Computed values

[HISS] tetragonal Mg3Ru (I4/mmm), (100)-oriented surface, film 6.1 angstroms in thickness (remark: doubtful: it includes the strain energy of another functional's geometry): surface formation energy = 1.04 J/m²
[r2SCAN meta-GGA] MoFePtNi (I-4m2), (100) surface, 7.2 Å film (remark: doubtful): surface formation energy = 2.55 J/m²
[r2SCAN meta-GGA] rhombohedral MgLaAu4Zn2 (R-3m), (10-10)-oriented surface, film 6.4 angstroms in thickness: surface formation energy = 1.01 J/m²
[DFT (PBEsol)] tetragonal LaAgSb2 (P4/nmm), (100)-oriented surface, film 8.8 angstroms in thickness: surface formation energy = 0.99 J/m²
[HSE06 hybrid DFT] tetragonal CaMgLa2 (P4/mmm), (110)-oriented surface, film 8.5 angstroms in thickness (remark: doubtful: it includes the strain energy of another functional's geometry): surface formation energy = 0.70 J/m²
[SevenNet-l3i5 (machine-learned potential)] monoclinic Ca3Ir2Ge4 (C2/m), (010)-oriented surface, film 6.4 angstroms in thickness: surface formation energy = 0.81 J/m²
[HSE06 hybrid DFT] tetragonal Co2NiAg (I4/mmm), (100)-oriented surface, film 7.1 angstroms in thickness (remark: doubtful: it includes the strain energy of another functional's geometry): surface formation energy = 1.18 J/m²
[SevenNet-l3i5 (machine-learned potential)] orthorhombic Mg2TaN3 (Cmc2_1), (100)-oriented surface, film 5.1 angstroms in thickness: surface formation energy = 1.16 J/m²
[r2SCAN meta-GGA] hexagonal HfTe (P-6m2), (11-20)-oriented surface, film 7.4 angstroms in thickness: surface formation energy = 1.03 J/m²
[DFT (PBEsol)] BaSrCdAs2 (Cmc21), (110) surface, 8.7 Å film: surface formation energy = 0.86 J/m²
[HSE06 hybrid DFT] Au8Sn (I4/mmm), (110) surface, 12.5 Å film (remark: doubtful: it includes the strain energy of another functional's geometry): surface formation energy = 0.98 J/m²
[r2SCAN+rVV10] cubic TiVCoAl (F-43m), (110)-oriented surface, film 6.3 angstroms in thickness (remark: doubtful): surface formation energy = 2.63 J/m²